Relaxed structures from a DFT study of Mn on Ga's site at the perfect basal screw dislocation in GaN (P63mc)

They can include metastable forms and reference structures, such as a clean host or a free molecule. Learned potentials proposed many of the starting structures, and made any amorphous part.

The defect in the dipole's cell (Ga287MnN288, net moment 4 μB), relaxed in r2SCAN:
576
Lattice="16.6421 -15.5336 1.5917 16.5744 15.5336 -1.592 0 0 12.7345" pbc="T T T"
N 23.269 7.44 -0.676
Ga 10.366 8.084 -0.629
N 12.206 7.451 -0.476
Ga 21.433 8.09 -0.51
N 21.436 10.043 -0.492
Ga 12.208 10.676 -0.494
N 21.429 4.876 -0.397
Ga 12.22 5.5 -0.417
N 17.738 7.459 -0.405
Ga 15.898 8.094 -0.399
N 15.899 10.044 -0.405
Ga 17.738 10.682 -0.398
N 15.905 4.866 -0.312
Ga 17.74 5.509 -0.32
N 17.732 12.633 -0.325
Ga 15.893 13.269 -0.304
N 12.204 2.262 -0.182
Ga 21.392 2.926 -0.237
N 17.723 2.275 -0.132
Ga 15.891 2.916 -0.143
N 15.927 -0.317 0.139
Ga 17.756 0.329 0.115
N 21.444 -0.32 0.206
Ga 12.24 0.317 0.183
N 3.859 2.274 0.205
Ga 29.725 2.926 0.17
N 17.769 -2.902 0.325
Ga 15.93 -2.267 0.301
Ga 23.253 0.349 0.281
N 12.246 -2.919 0.393
Ga 21.461 -2.271 0.418
N 10.429 -0.325 0.38
N 25.929 2.285 0.354
Ga 10.413 -2.27 0.536
N 23.299 -2.891 0.624
Ga 7.61 2.903 0.56
N 7.614 4.852 0.609
N 10.406 -5.501 0.661
Ga 23.309 -4.847 0.652
Ga 26.047 5.502 0.659
N 27.012 -5.497 0.935
Ga 6.701 -4.85 0.943
N 9.431 7.443 0.948
Ga 24.199 8.089 0.895
N 6.69 -2.895 0.967
Ga 27.013 -2.253 1.046
N 24.214 4.857 1.006
Ga 9.444 5.49 0.963
Ga 24.177 2.903 1.078
N 20.5 7.462 1.097
Ga 13.134 8.09 1.122
N 13.136 10.039 1.103
Ga 20.504 10.68 1.115
N 28.847 -2.907 1.192
Ga 4.854 -2.271 1.175
N 27.022 -0.3 1.19
N 9.393 2.248 1.244
N 13.148 4.86 1.199
Ga 20.5 5.514 1.195
N 14.975 7.455 1.193
Ga 18.661 8.096 1.18
N 18.664 10.047 1.186
Ga 14.974 10.678 1.188
Ga 6.644 0.349 1.317
N 18.663 4.873 1.278
Ga 14.982 5.504 1.266
N 14.971 12.629 1.272
Ga 18.657 13.268 1.274
N 4.837 -0.32 1.388
N 32.531 -0.314 1.444
Ga 28.838 0.329 1.394
N 20.463 2.275 1.396
Ga 13.135 2.912 1.4
Ga 18.642 2.922 1.439
Ga 1.145 0.329 1.474
N 14.968 2.271 1.464
N 14.988 -13.258 1.711
Ga 18.679 -12.611 1.748
N 18.684 -0.315 1.733
Ga 14.999 0.322 1.713
Ga 20.508 0.339 1.749
N 13.175 -0.323 1.79
N 28.793 2.274 1.756
Ga 4.794 2.926 1.837
N 18.7 -10.661 1.909
Ga 15.023 -10.028 1.92
N 15.009 -2.907 1.909
Ga 18.692 -2.266 1.909
Ga 26.967 2.929 1.938
N 13.191 -10.668 1.994
Ga 20.536 -10.021 1.996
N 15.013 -8.077 1.994
Ga 18.696 -7.438 2.008
N 18.698 -5.488 1.999
Ga 15.011 -4.856 1.996
N 20.529 -2.902 2.01
Ga 13.17 -2.272 1.958
N 24.285 -0.309 2.021
Ga 9.445 0.318 1.963
N 6.59 2.241 2.023
N 20.536 -8.072 2.093
Ga 13.173 -7.443 2.066
N 13.173 -5.495 2.08
Ga 20.539 -4.854 2.071
N 9.463 -2.907 2.17
Ga 24.245 -2.254 2.227
N 26.996 4.862 2.205
Ga 6.664 5.489 2.19
N 9.461 -8.08 2.251
Ga 24.237 -7.448 2.299
N 24.243 -5.492 2.265
Ga 9.472 -4.858 2.265
N 7.633 -5.491 2.514
Ga 26.08 -4.852 2.512
Ga 7.64 -2.257 2.548
N 23.266 7.448 2.51
N 26.071 -2.9 2.599
N 10.389 4.85 2.595
Ga 23.267 5.495 2.602
Ga 10.366 8.084 2.553
N 12.207 7.451 2.706
Ga 21.43 8.094 2.675
N 21.435 10.046 2.692
Ga 12.21 10.671 2.69
N 3.921 -2.901 2.766
Ga 29.775 -2.266 2.811
N 7.686 -0.313 2.757
Ga 26.045 0.329 2.803
N 23.183 2.243 2.779
Ga 10.378 2.907 2.833
N 21.426 4.878 2.788
Ga 12.22 5.501 2.766
N 17.738 7.46 2.779
Ga 15.898 8.093 2.784
N 15.9 10.043 2.778
Ga 17.739 10.681 2.786
N 15.905 4.866 2.872
Ga 17.74 5.51 2.865
N 17.734 12.632 2.858
Ga 15.895 13.268 2.879
N 2.075 -0.315 3.041
N 29.776 -0.316 2.97
Ga 3.9 0.339 3.028
N 12.204 2.262 3.002
Ga 15.891 2.916 3.042
Ga 21.39 2.928 2.952
Ga 31.603 0.325 3.054
N 17.722 2.275 3.054
N 17.751 -13.258 3.314
Ga 15.919 -12.616 3.32
N 15.927 -0.317 3.323
Ga 17.755 0.329 3.299
N 21.441 -0.321 3.391
Ga 12.24 0.317 3.367
N 3.859 2.275 3.387
Ga 29.735 2.916 3.362
N 15.942 -10.668 3.498
Ga 17.776 -10.025 3.508
N 17.768 -2.902 3.508
Ga 15.929 -2.267 3.485
Ga 23.247 0.348 3.466
N 25.994 2.253 3.535
N 21.464 -10.657 3.589
Ga 12.253 -10.028 3.605
N 17.773 -8.075 3.593
Ga 15.934 -7.441 3.586
N 15.935 -5.491 3.589
Ga 17.773 -4.853 3.583
N 12.246 -2.917 3.577
Ga 21.46 -2.272 3.602
N 10.429 -0.325 3.564
N 12.241 -8.079 3.664
Ga 21.466 -7.443 3.7
N 21.47 -5.49 3.679
Ga 12.245 -4.864 3.678
Ga 10.412 -2.269 3.72
Ga 7.61 2.903 3.743
Ga 10.399 -7.446 3.826
N 10.405 -5.495 3.845
Ga 23.309 -4.849 3.835
N 23.297 -2.895 3.808
N 7.614 4.852 3.792
Ga 26.049 5.494 3.834
N 23.303 -8.091 3.869
N 27.012 -5.498 4.116
Ga 6.7 -4.847 4.128
Ga 9.444 5.489 4.146
N 9.432 7.442 4.131
Ga 24.201 8.088 4.079
N 6.69 -2.892 4.151
Ga 27.019 -2.266 4.233
Ga 24.213 2.905 4.234
N 24.219 4.854 4.182
N 20.501 7.463 4.282
Ga 13.135 8.087 4.305
N 13.138 10.035 4.287
Ga 20.505 10.68 4.3
N 28.852 -2.915 4.377
Ga 4.853 -2.271 4.358
N 27.033 -0.322 4.382
N 9.393 2.248 4.428
N 13.148 4.86 4.382
Ga 20.5 5.514 4.381
N 14.976 7.454 4.377
Ga 18.661 8.096 4.364
N 18.664 10.046 4.37
Ga 14.976 10.676 4.372
Ga 6.644 0.349 4.5
N 18.664 4.873 4.463
Ga 14.983 5.504 4.451
N 14.975 12.625 4.455
Ga 18.658 13.268 4.458
N 4.837 -0.319 4.571
N 32.534 -0.316 4.628
Ga 28.845 0.319 4.581
N 14.968 2.271 4.649
N 20.465 2.275 4.583
Ga 13.135 2.912 4.584
Ga 18.643 2.922 4.625
Ga 1.147 0.329 4.658
N 14.994 -13.261 4.896
Ga 18.677 -12.612 4.929
N 18.683 -0.316 4.917
Ga 14.999 0.322 4.898
Ga 20.506 0.338 4.934
N 28.81 2.263 4.947
N 13.175 -0.323 4.974
Ga 4.795 2.925 5.019
N 18.699 -10.662 5.093
Ga 15.016 -10.03 5.102
N 15.008 -2.908 5.093
Ga 13.17 -2.272 5.142
Ga 18.691 -2.266 5.092
Ga 9.445 0.318 5.146
Ga 26.985 2.908 5.131
N 13.181 -10.672 5.171
Ga 20.536 -10.022 5.18
N 15.01 -8.079 5.177
Ga 13.169 -7.446 5.249
Ga 18.696 -7.438 5.191
N 18.698 -5.488 5.183
Ga 15.01 -4.858 5.179
N 20.528 -2.903 5.194
N 24.291 -0.314 5.2
N 6.59 2.242 5.206
N 20.535 -8.073 5.277
N 13.172 -5.498 5.264
Ga 20.538 -4.855 5.254
N 9.464 -8.088 5.431
N 24.242 -5.496 5.448
Ga 9.472 -4.856 5.45
N 9.462 -2.906 5.354
Ga 24.246 -2.26 5.409
N 26.997 4.849 5.381
Ga 6.664 5.488 5.374
Ga 24.236 -7.451 5.482
N 7.633 -5.491 5.698
Ga 26.08 -4.859 5.695
Ga 7.64 -2.257 5.733
N 23.27 7.443 5.693
Ga 10.366 8.081 5.737
N 26.07 -2.909 5.782
N 10.389 4.85 5.779
Ga 23.273 5.489 5.785
N 7.686 -0.312 5.942
Ga 12.22 5.5 5.95
N 12.207 7.45 5.89
Ga 21.433 8.092 5.859
N 21.436 10.045 5.876
Ga 12.211 10.666 5.874
N 3.922 -2.901 5.95
Ga 29.779 -2.273 5.995
Ga 26.052 0.316 5.986
N 23.2 2.24 5.953
Ga 10.378 2.907 6.017
N 21.431 4.876 5.97
Ga 17.742 5.509 6.05
N 17.739 7.459 5.964
Ga 15.899 8.092 5.969
N 15.901 10.041 5.963
Ga 17.739 10.68 5.971
N 17.735 12.631 6.042
Ga 21.404 2.925 6.132
N 15.906 4.865 6.056
Ga 15.896 13.266 6.063
N 2.077 -0.315 6.224
N 29.784 -0.324 6.155
Ga 3.901 0.339 6.212
Ga 31.609 0.322 6.238
N 12.204 2.262 6.185
N 17.725 2.275 6.239
Ga 15.893 2.916 6.226
N 17.756 -13.259 6.498
Ga 15.924 -12.617 6.503
N 15.927 -0.317 6.507
Ga 17.756 0.328 6.484
Ga 29.746 2.912 6.546
N 21.444 -0.322 6.572
Ga 12.24 0.317 6.551
Ga 23.252 0.343 6.645
N 3.862 2.274 6.571
N 15.939 -10.668 6.68
Ga 17.775 -10.025 6.69
N 17.768 -2.903 6.693
Ga 15.929 -2.267 6.669
N 10.429 -0.325 6.748
N 26.004 2.242 6.724
N 21.465 -10.658 6.773
Ga 12.253 -10.034 6.789
N 12.241 -8.084 6.848
N 17.772 -8.075 6.776
Ga 15.932 -7.442 6.768
N 15.934 -5.492 6.772
Ga 17.773 -4.853 6.766
N 12.245 -2.919 6.76
Ga 21.46 -2.273 6.785
Ga 21.466 -7.444 6.883
N 21.469 -5.491 6.862
Ga 12.244 -4.866 6.861
Ga 10.412 -2.269 6.904
Ga 7.609 2.902 6.927
Ga 10.399 -7.453 7.009
N 10.404 -5.501 7.029
Ga 23.308 -4.854 7.018
N 23.296 -2.9 6.988
N 7.614 4.852 6.976
Ga 26.055 5.479 7.019
N 23.303 -8.092 7.053
N 27.013 -5.501 7.301
Ga 6.701 -4.849 7.312
N 6.69 -2.894 7.335
Ga 9.444 5.489 7.331
N 9.431 7.442 7.316
Ga 24.205 8.081 7.263
Ga 27.022 -2.279 7.414
Ga 24.224 2.897 7.415
N 24.224 4.847 7.365
Ga 4.854 -2.271 7.543
N 20.503 7.46 7.466
Ga 13.135 8.085 7.49
Ga 18.663 8.095 7.548
N 13.139 10.033 7.472
Ga 20.506 10.679 7.484
N 28.856 -2.922 7.561
N 27.04 -0.337 7.56
N 9.392 2.247 7.611
N 13.148 4.86 7.566
N 18.668 4.872 7.647
Ga 14.983 5.503 7.634
Ga 20.507 5.511 7.565
N 14.976 7.453 7.561
N 18.665 10.045 7.554
Ga 14.976 10.675 7.556
N 14.976 12.624 7.639
Ga 18.658 13.267 7.643
Ga 6.644 0.349 7.685
N 4.837 -0.32 7.756
N 32.538 -0.318 7.812
Ga 1.149 0.328 7.842
Ga 28.851 0.311 7.762
N 14.968 2.271 7.832
N 20.477 2.275 7.766
Ga 13.135 2.912 7.767
Ga 18.651 2.921 7.808
N 15.005 -13.263 8.08
Ga 18.682 -12.612 8.111
N 18.686 -0.315 8.1
Ga 14.999 0.322 8.081
Ga 20.511 0.338 8.118
N 28.825 2.256 8.126
N 13.175 -0.323 8.158
Ga 4.794 2.925 8.204
N 18.7 -10.661 8.275
Ga 15.017 -10.03 8.286
N 15.008 -2.909 8.276
Ga 13.17 -2.272 8.325
Ga 18.692 -2.266 8.276
Ga 9.445 0.318 8.33
Ga 27.001 2.881 8.327
N 13.182 -10.675 8.355
Ga 20.536 -10.022 8.363
N 15.01 -8.08 8.361
Ga 13.169 -7.449 8.432
Ga 18.696 -7.438 8.374
N 13.172 -5.5 8.447
N 18.698 -5.488 8.366
Ga 15.009 -4.858 8.363
Ga 20.539 -4.855 8.438
N 20.53 -2.902 8.378
N 24.283 -0.327 8.377
N 6.59 2.241 8.39
N 20.535 -8.073 8.46
N 9.463 -2.909 8.538
N 9.467 -8.099 8.616
N 24.241 -5.496 8.633
Ga 9.473 -4.86 8.634
Ga 24.243 -2.268 8.59
N 26.999 4.828 8.572
Ga 6.664 5.488 8.558
Ga 24.236 -7.451 8.666
N 7.635 -5.497 8.882
Ga 26.08 -4.861 8.88
Ga 7.64 -2.258 8.917
N 23.274 7.436 8.877
Ga 10.366 8.082 8.922
N 26.07 -2.912 8.966
N 10.389 4.85 8.963
Ga 23.284 5.48 8.972
Ga 21.437 8.089 9.043
N 3.922 -2.902 9.134
N 7.686 -0.313 9.125
N 23.22 2.245 9.147
Ga 12.22 5.5 9.134
N 12.207 7.45 9.075
N 17.738 7.459 9.146
N 15.9 10.043 9.148
N 21.438 10.042 9.059
Ga 12.212 10.666 9.058
Ga 29.779 -2.275 9.179
Ga 26.047 0.283 9.153
Ga 10.378 2.907 9.201
N 15.906 4.865 9.239
N 21.438 4.875 9.156
Ga 17.742 5.509 9.231
Ga 15.898 8.092 9.153
Ga 17.739 10.681 9.154
N 17.734 12.631 9.226
Ga 15.894 13.267 9.248
N 29.787 -0.326 9.338
Ga 21.415 2.924 9.318
N 2.076 -0.316 9.41
Ga 3.901 0.338 9.397
Ga 31.61 0.322 9.421
N 12.204 2.262 9.369
N 17.724 2.275 9.419
Ga 15.892 2.915 9.408
N 17.763 -13.259 9.681
Ga 15.935 -12.617 9.684
N 15.928 -0.317 9.69
Ga 12.239 0.317 9.734
Ga 17.757 0.328 9.667
Ga 29.768 2.921 9.716
N 21.448 -0.319 9.756
Ga 23.259 0.346 9.827
N 3.861 2.274 9.756
N 15.943 -10.667 9.862
Ga 17.777 -10.024 9.873
Ga 17.774 -4.853 9.949
N 12.245 -2.92 9.944
N 17.769 -2.902 9.876
Ga 15.929 -2.267 9.852
N 10.429 -0.325 9.931
N 26.017 2.16 9.91
N 21.464 -10.658 9.956
Ga 12.255 -10.038 9.975
N 12.241 -8.088 10.031
N 17.774 -8.074 9.959
Ga 15.934 -7.44 9.951
N 15.935 -5.491 9.955
N 21.47 -5.49 10.046
Ga 12.243 -4.867 10.044
Ga 21.462 -2.27 9.969
Ga 21.466 -7.443 10.067
Ga 10.412 -2.27 10.088
Ga 7.609 2.902 10.111
N 23.303 -8.091 10.237
Ga 10.401 -7.459 10.194
N 10.404 -5.505 10.213
Ga 23.309 -4.851 10.204
N 23.298 -2.896 10.177
N 7.614 4.852 10.16
Ga 26.071 5.465 10.22
Ga 24.208 8.077 10.447
N 27.012 -5.499 10.486
Ga 6.703 -4.852 10.496
N 6.691 -2.896 10.519
Ga 9.444 5.49 10.514
N 9.431 7.443 10.5
Ga 27.022 -2.28 10.601
Ga 24.232 2.884 10.635
N 24.235 4.839 10.557
N 20.501 7.46 10.647
N 28.856 -2.922 10.744
Ga 4.854 -2.272 10.726
N 27.039 -0.343 10.744
N 13.147 4.86 10.75
Ga 20.503 5.512 10.746
N 14.975 7.454 10.744
Ga 13.135 8.088 10.674
Ga 18.662 8.095 10.731
N 13.137 10.036 10.658
N 18.664 10.046 10.737
Ga 14.974 10.679 10.74
Ga 20.505 10.678 10.667
N 9.392 2.247 10.795
N 18.665 4.872 10.829
Ga 14.982 5.504 10.817
N 14.97 12.63 10.823
Ga 18.658 13.268 10.826
N 4.838 -0.32 10.94
Ga 6.644 0.349 10.868
Ga 28.841 0.326 10.932
N 20.467 2.274 10.942
N 32.534 -0.316 10.999
Ga 1.147 0.329 11.027
N 14.968 2.271 11.015
Ga 13.135 2.912 10.951
Ga 18.645 2.922 10.988
N 15.019 -13.263 11.259
Ga 18.68 -12.612 11.298
N 13.175 -0.323 11.341
N 18.686 -0.315 11.283
Ga 14.999 0.322 11.264
Ga 20.511 0.338 11.3
N 28.816 2.287 11.266
Ga 4.794 2.925 11.388
N 13.191 -10.668 11.538
N 18.7 -10.661 11.459
Ga 15.023 -10.026 11.469
Ga 20.536 -10.021 11.547
N 15.013 -8.077 11.544
Ga 15.01 -4.857 11.546
N 15.009 -2.908 11.459
Ga 13.17 -2.273 11.508
Ga 18.692 -2.266 11.459
Ga 9.445 0.318 11.513
Mn 26.966 2.898 11.5
N 20.536 -8.073 11.644
Ga 13.172 -7.446 11.614
Ga 18.697 -7.438 11.558
N 13.173 -5.497 11.629
N 18.699 -5.488 11.55
Ga 20.539 -4.854 11.622
N 20.53 -2.902 11.561
N 24.29 -0.307 11.565
N 6.59 2.241 11.574
N 9.463 -2.909 11.721
Ga 6.664 5.489 11.742
N 9.473 -8.109 11.803
N 24.242 -5.494 11.817
Ga 9.473 -4.859 11.817
Ga 24.248 -2.254 11.776
N 27.026 4.861 11.801
Ga 24.236 -7.449 11.85
N 7.637 -5.5 12.065
Ga 26.079 -4.857 12.065
Ga 7.641 -2.257 12.1
N 10.389 4.85 12.147
N 26.069 -2.907 12.153
Ga 23.274 5.485 12.153
N 3.921 -2.903 12.317
N 7.687 -0.313 12.309
Ga 26.05 0.34 12.326
N 23.182 2.241 12.326
Ga 29.774 -2.263 12.36
Ga 10.378 2.907 12.384
N 29.773 -0.308 12.518
N 2.076 -0.315 12.593
Ga 3.901 0.339 12.58
Ga 31.601 0.327 12.604
N 17.757 -13.259 12.868
Ga 15.926 -12.616 12.873
N 15.942 -10.667 13.048
N 21.465 -10.658 13.14
Ga 17.777 -10.024 13.058
N 17.774 -8.074 13.143
Ga 15.934 -7.44 13.136
N 15.935 -5.49 13.14
Ga 17.774 -4.852 13.133
Ga 12.267 -10.025 13.163
N 12.248 -8.075 13.215
N 21.47 -5.489 13.23
Ga 12.245 -4.866 13.227
Ga 21.467 -7.442 13.251
N 23.303 -8.091 13.421
Ga 10.404 -7.454 13.377
